First-principles data

GFN1-xTB (tight binding) predicts that In5NP3As (No. 44) (uniaxial strain ε = -1% along [100]) has an average volume per atom of 25 Å3/atom.
GGA-PBEsol predicts that MgGePN (No. 24) has an average volume per atom of 16 Å3/atom.
r²SCAN gives BaCaPtO3 (No. 12) an average volume per atom of 15 Å3/atom.
r²SCAN predicts that Zr3C (No. 71) has an average volume per atom of 19 Å3/atom.
AM05 gives BaYZn2Ge2 (No. 164) an average volume per atom of 23 Å3/atom.
Stillinger-Weber (force field) predicts that CdZn3Se3Te (No. 160) has an average volume per atom of 25 Å3/atom.
GGA-PBEsol gives SrPtAs (No. 187) an average volume per atom of 23 Å3/atom.
GGA-PBEsol gives VNb2CN2 (No. 139) an average volume per atom of 10 Å3/atom.